{"formula": "BaNiSnGe2(100)", "sg": "I4mm", "case": "9.1 Å film", "xc": "r2SCAN meta-GGA", "work function [eV]": 3.5}